| crystal | space group | system | functional | calculated band gap [eV] |
|---|---|---|---|---|
| SbSiSe3 | #148 | - | r2SCAN+rVV10 | 0.73 |
| titanium triselenide | #11 | - | r2SCAN+rVV10 | 0.18 |
| Cs2CuF6 | I4/mmm | - | DFT (r2SCAN) | 0.31 |
| MnCu8 | #139 | - | DFT (r2SCAN) | 0.00 |
| ordered Hg0.4Cd0.4Zn0.2Te | #5 | start: r²SCAN | GW (G0W0@r2SCAN) | 1.08 |
| CoOF | P21 | - | r2SCAN+U | 1.03 |
| Cs3CoF5 | #140 | - | hybrid DFT (HSE06) | 4.95 |
| BaMo4Sb2O16 | #15 | - | hybrid DFT (HSE06) | 3.52 |